Computed values

[DFT-r2SCAN] Mg4AuSn [Pnma, #62]: theoretical band gap = 0.00 eV
[DFT-HSE06] RaMn2Sb2 [I4/mmm]: theoretical band gap = 0.91 eV